DFT results

crystal  case  method  remark  ΔE vs. wurtzite film [meV per formula unit]
layered hexagonal phase of Al0.75Sc0.25N with a lanthanum cation fraction of 16.7%, constrained to stay flat  +3% biaxial strain relative to the wurtzite phase's (0001) plane, one Al28Sc12La8N48 SQS cell  DFT-LDA  not checked against measurements  146.2